Computed values

Calculations on the band of the bend of OH bonded to Si (mixed with the Si-O stretch of OH bonded to Si; motion of the slab's own bonds; the 3rd highest in wavenumber of 3 such; one mode per cell) at the reacting site before the step O-Ru(C5H5)(CO)2* + H2O → O-Ru(OH)(CO)2* + CpH (earlier: RuCpEt(CO)2 binds at O-H and loses Et as C2H6) on α-cristobalite SiO2(101) with 4.9 single silanols per nm² (1.6 nm² cell) with rev-vdW-DF2 (remark: such values missed their lab check in r2SCAN+rVV10) yield a harmonic wavenumber of 859 cm-1.